## the reaction Ru(tmm)(CO)3* → Ru(CH2C(CH)CH2)(CO)3* + H* on Ru(0001) precovered with 1.9 tmm per nm², 1.59 nm² cell, tmm: trimethylenemethane
rev-vdW-DF2 results
r(C···H) of the scissile bond in the transition structure: 1.63 Å
magnitude of the imaginary vibrational wavenumber at the saddle point, slab kept rigid: 810 cm⁻¹
Bader charge on the adsorbate in the transition state (net): -1.11 e
ZPVE correction to the forward barrier height: -0.12 eV

## reaction Mo(PhEt)2* → Mo(cyclo[C(CHCH3)CHCHCHCHCH])(PhEt)* + H* on Mo(321), PhEt: ethylbenzene
rev-vdW-DF2 results
r(C···H) of the scissile bond in the transition structure: 1.57 Å
magnitude of the imaginary vibrational wavenumber at the saddle point, slab kept rigid: 915 cm⁻¹
Bader charge on the adsorbate in the transition state (net): -1.84 e
ZPVE correction to the forward barrier height: -0.16 eV